Calculated properties

HSE06 gives Rb2SrZn2S4 in C2/m a theoretical least direct gap of 3.34 eV and a theoretical band gap with spin-orbit coupling of 3.29 eV.

r²SCAN+rVV10 predicts that C13H12N4O4 in P21 has a mean Bader charge (C) of 0.20 e, a mean Bader charge (H) of 0.11 e, a mean Bader charge (O) of -0.51 e and a mean Bader charge (N) of -0.47 e.

r2SCAN predicts that Bi3PoCl7 in P3m1 has a r2SCAN gap without the coupling of 2.50 eV.

r²SCAN+rVV10 gives Ga2RuBr8 in C2/m a theoretical least direct gap of 1.73 eV.

r²SCAN+rVV10 shifted to the HSE06 gap predicts that NaCaBr3 in R-3 has an onset of direct absorption at 1 per μm of 5.93 eV, a theoretical onset above band gap of 0.07 eV, an onset of direct absorption at 10 per μm of 6.43 eV, a direct absorption at 589 nm of 0.00 per μm and an efficiency of an ideal solar cell 0.5 μm thick by direct absorption of 0.0 %.

r2SCAN gives BiAlRuO6 in P42nm a field gradient Vzz (Bi) of 17.2 ×10²¹ V/m², a field gradient's asymmetry (Bi) of 0.02, a quadrupole coupling size (Bi) of 176 MHz, a highest NQR line (Bi) of 29.3 MHz, a field gradient Vzz (Al) of -1.16 ×10²¹ V/m² and a field gradient's asymmetry (Al) of 0.21.

r²SCAN+rVV10 gives BaMgRuP in P4/nmm a nearest neighbours (Ru–P) of 2.33 Å, a nearest neighbours (Mg–Mg) of 2.87 Å and a nearest neighbours (Ba–P) of 3.34 Å.

r²SCAN shifted to the HSE06 gap predicts that Rb2SmTbO4 in P2/m has a refractive index at long wavelengths of 1.84, an electronic permittivity of 3.39, a refractive index at 589 nm of 1.87, a birefringence at long wavelengths of 0.072, a birefringence at 589 nm of 0.078 and a Abbe number of 39.

r²SCAN+rVV10 predicts that NaTlMgCl6 in P-31c has a volume of 25 Å³ per atom.

r2SCAN gives Y2RuPt in P4/mmm an elastic constant (C11) of 216 GPa, an elastic constant (C12) of 71.1 GPa, an elastic constant (C13) of 82.8 GPa, an elastic constant (C33) of 196 GPa, an elastic constant (C44) of 44.8 GPa and an elastic constant (C66) of 49.1 GPa.

r2SCAN predicts that Y2Fe3Ge4 in Cmce has a field gradient Vzz (Y) of -2.34 ×10²¹ V/m² and a field gradient's asymmetry (Y) of 0.87.

r²SCAN shifted to the HSE06 gap gives Dy4Bi2S9 in Pnma (remark: 4f levels left out) a theoretical onset above band gap of 0.39 eV, an onset of direct absorption at 10 per μm of 2.69 eV, a direct absorption at 589 nm of 1.1 per μm and an efficiency of an ideal solar cell 0.5 μm thick by direct absorption of 17.7 %.

r2SCAN gives cubic Laves phase LaIr2 a states at the Fermi level per eV per atom of its element (La 5d) of 0.16, a states at the Fermi level per eV per atom of its element (La 4f) of 0.024 and a states at the Fermi level per eV per atom of its element (Ir 5d) of 0.34.

r2SCAN predicts that Zr2PdZn3 in Fmmm has a width of hyperbolic range of 0.00 eV and a mean interband ε2 from 800 to 2500 nm of 38.

r2SCAN predicts that NiCo4VS8 in R3m has a gap slope with pressure of -18.4 meV/GPa, a theoretical gap slope with log volume of 2.27 eV, a theoretical least direct gap slope with log volume of 1.29 eV, a log moment slope with log volume of 0.90 and a hydrostatic bulk modulus of 123 GPa.

r²SCAN+rVV10 gives MgBi2 in Cmcm a states at the Fermi level per eV per atom of its element (Bi 6s) of 0.020 and a states at the Fermi level per eV per atom of its element (Bi 6p) of 0.56.